DFT results

scandium indium sulfide (ScInS2) (space group P63/mmc), -1% biaxial strain in the (10-10) plane; DFT (LDA); theoretical bandgap energy: 0.3 eV
C3H9ClSn (space group P21/m); DD-r2SCANH; theoretical bandgap energy: 8.1 eV
Cd2OSe (space group I-42d), at 8 GPa; revM06; theoretical bandgap energy: 2.5 eV
LaNiO6Br (space group P312), spins 120° spiral; revPBE0; theoretical bandgap energy: 2.9 eV
intermetallic LaCoSn6 (space group P4/mmm), at 1 GPa; OFR2; theoretical bandgap energy: 0.0 eV
yttrium tungsten arsenide (YWAs3) (space group P21/m); MS2; theoretical bandgap energy: 0.0 eV
C4Br4S3 (space group P-1), on the lattice of C4Cl4S3; r2SCAN+D3(BJ); theoretical bandgap energy: 1.4 eV
calcium gallium oxide (CaGa4O7) (space group C2/c), +0.5% uniaxial strain along [010]; DFT-HSE06; theoretical bandgap energy: 4.4 eV
Hg2MgSTe2 (space group I-4m2), +1% biaxial strain in the (110) plane; DFT-HSE06; theoretical bandgap energy: 0.9 eV
magnesium nickel oxide (MgNi3O4) (space group Pm-3n); DFT-PBEsol; theoretical bandgap energy: 0.0 eV
Zr2TiS2Se4 (space group P3m1), -2% biaxial strain in the (0001) plane; r2SCAN+D3(BJ)-ATM; theoretical bandgap energy: 0.0 eV
intermetallic PdNi6Sn4 (space group P3m1); PBEsol+DMFT; theoretical bandgap energy: 0.0 eV